Calculations on Zn4NiAgGa2 (P4/mmm) with SevenNet-l3i5 (machine-learned potential) yield a lowest optical phonon at the zone centre (negative if imaginary) of -54.75 cm⁻¹.